First-principles data

an isolated neutral Co–Lu atom pair (lowest electronic state found, relative to the separate atoms) was studied in scalar-relativistic MP2 (remark: not checked against measurements; less sure, as one determinant describes the pair poorly), where its pair interaction energy at an interatomic distance of 0.8 Å equals 363.6 eV, its pair interaction energy at an interatomic distance of 0.9 Å equals 203.9 eV, its pair interaction energy at an interatomic distance of 1 Å equals 116.7 eV and its pair interaction energy at an interatomic distance of 1.1 Å equals 66.64 eV. The O atom (of those within 4 Å) whose 1s level changes most at an O vacancy holding one H (charge +1) in amorphous In-Ga-Zn oxide (In:Ga:Zn = 1:1:2) was studied in LAK ΔSCF on r2SCAN geometries (remark: not checked against measurements; a learned potential made the glass; some sites include a lasting rearrangement of the glass), where its intersite spread in the chemical shift of the O 1s photoelectron binding energy (1σ, 17 sites) equals 0.44 eV. Within r2SCAN+rVV10, EtSH adsorbed on a free monolayer of MoS2, with one top S in 16 missing (coverage 0.72 per nm², intact) is found to have a d_min(S_ads-Mo_surf) of 2.46 Å, a maximum adsorption-induced S–C bond length change of 0.068 Å and a maximum adsorption-induced S–H bond length change of 0.062 Å. Within optB88-vdW//rev-vdW-DF2, Ru(EtCp)2 adsorbed on Al-terminated RuAl(100) (remark: the same calculation in rev-vdW-DF2 missed its lab check) is found to have an adsorption energy E_ads (negative = bound) of -0.88 eV and a reaction energy of formation from solid ruthenium, gaseous CH4 and gaseous H2 of 13.23 eV.